Computed values

Au$_{3}$P$_{2}$ (R$\bar{3}$m, rhombohedral) (compare: mixture) was studied in PBEsol against the same mixture, where its ΔE vs. competing-phase mixture (PBEsol) equals -17 meV/atom. Within PBEsol against the same mixture, LaCuC (P4$_{2}$/mmc, tetragonal) (compare: mixture) is found to have a ΔE vs. competing-phase mixture (PBEsol) of 111 meV/atom. Nd$_{3}$CuAl$_{5}$ (P2/m, monoclinic) (compare: mixture) was studied in PBEsol against the same mixture, where its ΔE vs. competing-phase mixture (PBEsol) equals 40 meV/atom. Within PBEsol against the same mixture, Ir$_{2}$Si (Pnma, orthorhombic) (compare: mixture) is found to have a ΔE vs. competing-phase mixture (PBEsol) of 32 meV/atom.